Simulation summary

La2PdAs2 (P6_3/mmc), neutral arsenic-on-palladium antisite defect (AsPd), 30-site supercell, all Δμ = 0 relative to the elemental phases by r²SCAN+SOC (remark: doubtful: it includes the strain energy of another functional's geometry) -> formation energy 1.44 eV
Rh3Pt5 (C2), neutral rhodium vacancy (VRh) (next to 8 Pt and 4 Rh), 32-atom host supercell, Rh-rich regime by DFT (r2SCAN) -> formation energy 0.85 eV
PdGaO2 (P6_3/mmc), neutral palladium vacancy (VPd), 32-site supercell, all Δμ = 0 relative to the elemental phases by PET-OMAD-S (machine-learned potential) -> formation energy 1.61 eV
Ga4Al2P3Sb3 (Pm), neutral antimony vacancy (VSb) (next to 2 Al and 2 Ga), 24-site supercell, all Δμ = 0 relative to the elemental phases by PBEsol+D4 -> formation energy 2.64 eV
YScIn2N4 (I4/mmm), neutral fluorine interstitial (F_i), 32-site supercell, all Δμ = 0 relative to the elemental phases by DFT-LDA (remark: doubtful: it includes the strain energy of another functional's geometry) -> formation energy -1.48 eV
Ga2PSb (P1), neutral gallium vacancy (VGa) (site 5 of 6), 24-site supercell, all Δμ = 0 relative to the elemental phases by PET-OMat-S (machine-learned potential) -> formation energy 2.35 eV
PtSTe (C2/m), neutral sulfur-on-tellurium antisite defect (STe), 36-site supercell, all Δμ = 0 relative to the elemental phases by DFT (r2SCAN) (remark: doubtful: it includes the strain energy of another functional's geometry) -> formation energy 0.01 eV
InB4P5 (Cm), neutral phosphorus vacancy (VP) (next to 3 B), 30-site supercell, all Δμ = 0 relative to the elemental phases by DFT (r2SCAN) -> formation energy 1.71 eV
CuInHf2O6 (R3), neutral Hf interstitial, 70-atom cell, from the pure elements by r²SCAN+D3(BJ) (remark: doubtful) -> formation energy 0.72 eV
KAgRuCl6 (P312), neutral silver self-interstitial (Ag_i), 27-site supercell, all Δμ = 0 relative to the elemental phases by DFT (PBEsol) -> formation energy -0.28 eV
LaRuIn5 (P4/mmm), neutral ruthenium self-interstitial (Ru_i), 28-site supercell, all Δμ = 0 relative to the elemental phases by DFT (PBEsol) -> formation energy 1.07 eV
La3YGa4 (P4/mmm), neutral lanthanum vacancy (VLa) (8-fold site), 32-site supercell, all Δμ = 0 relative to the elemental phases by hybrid DFT (HSE06) (remark: doubtful: it includes the strain energy of another functional's geometry) -> formation energy 2.50 eV